Calculated properties

Calculations on a neutral Sb vacancy (5-fold site) in Sr₂IrRh₄Sb₃ (P4̄m2) (calculated in a cell of 30 atoms) with r²SCAN+SOC yield a density of states within about 0.4 eV of the Fermi level of 0.637 states/eV per atom.